1. orthorhombic MnNiCl₄ (P2₁2₁2): r²SCAN+U formation energy from the elements -1.29 eV/atom
2. monoclinic B₂O₃ (C2): r2SCAN meta-GGA formation energy from the elements -2.51 eV/atom [experiment: B2O3 (phase not stated): formation enthalpy = -1263.6 kJ/mol (298 K)]
3. monoclinic CuCs₂F₄ (P2₁/c): r²SCAN+rVV10 formation energy from the elements -2.52 eV/atom
4. monoclinic MoWS₄ (Pm): r²SCAN+rVV10 formation energy from the elements -0.95 eV/atom
5. SrMo2O7 (P2/c): r2SCAN meta-GGA formation energy from the elements -2.43 eV/atom
6. tetragonal Lu₂O₃ (P-4m2): r2SCAN meta-GGA formation energy from the elements -3.54 eV/atom [experiment: Lu2O3 (Ia-3): formation enthalpy = -449.8 kcal/mol (298 K)]
7. rhombohedral IrSnTlBr₆ (R3): vdW-DF-cx formation energy from the elements -0.55 eV/atom
8. beta-Zn₂BaAs₂ (I4/mmm): GGA-PBE formation energy from the elements -0.66 eV/atom
9. tetragonal PtK₂Cl₄ (P4/mmm): r²SCAN+rVV10 formation energy from the elements -1.61 eV/atom [experiment: formation enthalpy = -1059 kJ/mol (tetragonal)]
10. tetragonal AgKF₂ (I4₁/amd): r2SCAN meta-GGA formation energy from the elements -2.03 eV/atom
11. Sr2OTe (P3121): HSE06 hybrid DFT formation energy from the elements -2.28 eV/atom
12. orthorhombic CoMn₄Ge₄ (Pmm2): r2SCAN meta-GGA formation energy from the elements -0.11 eV/atom